According to RPBE, O2* on clean W2N(001) (tetragonal, β-Mo2N prototype) (coverage 0.68 per nm², reacted: split into 2 × O (on W), 1 O-O bond opened) (remark: the same calculation in r2SCAN+rVV10 missed its lab check; the surface is metastable, as it has a lower form; other products may be lower) has an energy change on reactive adsorption of the gas-phase molecule (negative if exothermic) of -6.95 eV.
At the r2SCAN+rVV10 level, a free-standing (001) film of 6 cation layers cut from polar orthorhombic (Pca21) ZrO2 (polar axis c, 1×2 cell, with 2 × (OH⁻ added on the positive face and H⁺ added on the negative face), doped with 1 Ba for Zr and 1 O vacancy per 53 Å² cell, dopants in the outermost cation layer at the polarization's negative face) (remark: this method missed its lab check; includes a lasting rearrangement of the host) shows a segregation energy of barium relative to its mid-film position, negative means favorable of -2.472 eV per Ba.
At the HSE06 + one-dimensional multiphonon theory level, a C-on-Si antisite defect next to C-site Cl (CSi–ClC) in 4H-SiC (hk pair with h on the C sublattice and k on the Si sublattice, net magnetic moment 0 μB when the charge is +1 and 1 μB when it is 0) (remark: the carrier changes its orbital on the way; depends on the cell's size; from an extrapolated curve; near or past the s-wave limit, so it only shows fast capture; such values missed their lab check badly, and real capture can be far faster) shows a direct non-radiative multiphonon capture cross-section for electrons at 300 K, defect initially in charge state +1 of 4.4e-13 cm², a direct non-radiative multiphonon capture cross-section for electrons at 150 K, defect initially in charge state +1 of 9.6e-13 cm², a direct non-radiative multiphonon capture cross-section for electrons at 450 K, defect initially in charge state +1 of 2.6e-13 cm², a C_n (300 K, direct multiphonon capture, defect charge q = +1 before capture) of 8.7e-06 cm³/s and an apparent activation energy for thermally activated electron capture, from σ_n(T) near 300 K, capture at charge +1 of -0.03 eV.
At the HSE06 level, Zr-site Ag (AgZr) in m-ZrO2 (charge -2, spin 1/2, about C1 symmetry, nucleus: O with 2 Zr at 1.97 to 2.09 Å and 1 Ag at 2.08 Å, 2.08 Å from the atom with the most spin) shows a principal component of A(¹⁷O) with the smallest absolute value of -37.4 MHz, a ¹⁷O HFC principal value A_ii (second largest in magnitude) of -37.8 MHz, a ¹⁷O principal hyperfine coupling constant (largest in magnitude) of -90.4 MHz and a core-polarisation term of the isotropic ¹⁷O HFCC of 14.4 MHz.
According to binary-encounter-Bethe (BEB) theory on G0W0 levels//ωB97X-D3(BJ), gaseous Hf(NCO)2 (name: bis(isocyanato)hafnium) (remark: not checked against measurements) has a peak value of the total electron ionisation cross-section Q_ion of 14.3 Å² and an electron energy at the ionization cross section maximum of 79 eV.
According to harmonic transition-state theory on RPBE//rev-vdW-DF2, SiHCl3* → SiHCl2* + Cl* on NiSi(111) (Ni/Si-terminated) with 0.6 nm⁻² of preadsorbed 1,4-diisopropyl-1,4-diazabutadiene (1.54 nm² cell, iPr-dad: 1,4-diisopropyl-1,4-diazabutadiene) (remark: the path may rise further; only an estimate, as no saddle converged; the reactant is unbound in this method, so this means little) has a decadic logarithm of the forward rate coefficient in s⁻¹ at 200 °C of 6.1, a decadic logarithm of the forward rate coefficient in s⁻¹ at 300 °C of 7.1 and a decadic logarithm of the forward rate coefficient in s⁻¹ at 400 °C of 7.8.
At the r2SCAN with half a core hole level, an O atom (neighbours Zn at 1.91 Å (which has 4 O), Zn at 1.94 Å (4 O), Zn at 1.97 Å (4 O), Zn at 2.01 Å (5 O)) in amorphous multicomponent oxide with In, Ga and Zn cations in a mole ratio of 1:3:2 (sample 5, generated by quenching, no defect introduced, smeared by 1 eV, energy axis anchored to the peak position measured for ZnO) (remark: such values missed their lab check; a learned potential made the glass) shows an O K-edge absorption onset at a cross section of 0.25 Mb of 532.04 eV, an O K-edge XAS centroid (528–548 eV) of 539.35 eV, a photon energy of the 1st of 4 absorption maxima at the oxygen K edge of 534.9 eV, an O K-edge absorption peak energy (2nd of 4 peaks) of 536.9 eV, a position of the 3rd of 4 oxygen K-edge X-ray absorption peaks of 540.1 eV and a X-ray absorption peak energy E_p (O K edge, 4th of 4 peaks) of 542.0 eV.
At the LAK with a full core hole on r2SCAN geometries level, an O atom (neighbours Ga at 1.87 Å (which has 4 O), Zn at 1.99 Å (4 O), Zn at 2.12 Å (4 O), Zn at 2.16 Å (4 O)) in a-GaZnO (Ga:Zn = 1:2) (sample 1, generated by quenching, no defect introduced, smeared by 1 eV, energy axis anchored to the peak position measured for ZnO) (remark: such values missed their lab check; a learned potential made the glass) shows an O K-edge absorption onset at a cross section of 0.25 Mb of 532.48 eV, an O K-edge XAS centroid (528–548 eV) of 538.15 eV, a photon energy of the 1st of 2 absorption maxima at the oxygen K edge of 533.8 eV and an O K-edge absorption peak energy (2nd of 2 peaks) of 543.9 eV.
According to r2SCAN+rVV10, HfO2:(Al,W) in the polar Pca2₁ phase, on 12.5% and 6.25% of cation sites respectively (fully relaxed at zero stress, one Hf26Al4W2O64 special quasirandom structure, uniform switching path that exchanges the polar and spacer layers) has a volume per cation site at the transition state of 33.77 Å^3 and a calculated band gap (at the transition state) of 3.01 eV.
According to HSE06, Co on Hf's site in HfZrO4 [Pc] (polar orthorhombic phase, Hf and Zr in alternate (001) planes, charge -3, spin 1, about C1 symmetry, nucleus: O with 2 Zr at 1.97 to 2.04 Å, 1 Co at 2.02 Å and 1 Hf at 2.88 Å, 2.02 Å from the atom with the most spin) has a principal component of A(¹⁷O) with the smallest absolute value of -8.76 MHz, a ¹⁷O HFC principal value A_ii (second largest in magnitude) of -9.35 MHz, a ¹⁷O principal hyperfine coupling constant (largest in magnitude) of -15.6 MHz and a core-polarisation term of the isotropic ¹⁷O HFCC of 1.09 MHz.
At the PBEsol on rescaled r2SCAN geometries level, one S atom captured by the N monovacancy in orthorhombic MoN [Pnma, #62] (S coordination: 6 Mo + 6 N, incl. E_f of the N vacancy, μ_S from S2(g), μ_N from elemental N) (remark: not checked against measurements; the defect's cell may have distorted, which slightly raises its energy) shows an E_sol (no ZPE) of 1.58 eV and a dissolution energy with r2SCAN zero-point correction of 1.64 eV.
According to HSE06 on r2SCAN+rVV10 geometries, tetragonal (P42/nmc) ZrO2:Tm with Tm at a cation-site fraction of 6.25% and compensating V_O at an O-site fraction of 1.56% (0 GPa, Zr30Tm2O63 quasirandom supercell, single configuration) (remark: the same calculation in r2SCAN+rVV10 missed its lab check) has an energy above the polar orthorhombic phase (Pca2_1) of 5.4 meV per formula unit.
At the BEEF-vdW on rev-vdW-DF2 geometries level, an ordered monolayer of the carboxylic acid C5H10O2 (R-COOH → RCOO* + ½ H2, R = butyl) on bare Al(111) (remark: this kind of calculation missed its lab check) shows an optimal packing density among 3.63, 4.15 and 4.84 (lowest energy per molecule) of 4.15 molecules/nm².
At the RPBE level, P substituting for Al at the RuAl(110)/Ta-terminated WC-type TaN(0001) coincidence interface (area per solute 1.51 nm², supercell with 6:10 surface cells, rotation angle 24.7°, in-plane strains in TaN of 1.6% and -0.5%) (remark: the same calculation in r2SCAN missed its lab check; an idealized interface, with no sites tried inside the TaN; the conductor would break within itself first) shows a Rice-Wang change in work of separation per solute atom, solute on the TaN fracture surface (negative if embrittling) of 1.25 eV.
At the RPBE level, Ru [P63/mmc] (in biaxial tension in (11-20), equal strains in the plane, free along its normal) (remark: past the first instability in r2SCAN) shows a mean in-plane Cauchy stress at a biaxial strain of 8% of 34.6 GPa, a mean in-plane Cauchy stress at a biaxial strain of 10% of 38.6 GPa, a mean in-plane Cauchy stress at a biaxial strain of 12% of 41.1 GPa, a mean in-plane Cauchy stress at a biaxial strain of 14% of 41.9 GPa, a mean in-plane Cauchy stress at a biaxial strain of 15% of 41.8 GPa and a mean in-plane Cauchy stress at a biaxial strain of 16% of 39.0 GPa.
At the LAK on r2SCAN geometries level, an In atom (bonded to 5 O; 3.69 Å from the defect) at an O vacancy holding one H (charge +1; as H on metal; the missing O was bonded to 3 In and 1 Zn; nearest metals In at 2.3 Å, In at 2.4 Å, In at 2.4 Å, Zn at 2.7 Å and In at 2.9 Å) in a-InZnO (In:Zn = 2:1) (remark: such values missed their lab check, which had only other elements; a learned potential made the glass; the structure isn't a minimum in HSE06; includes a lasting rearrangement of the glass; the sign means little, as η is near 1) shows a ¹¹⁵In C_Q of 164 MHz.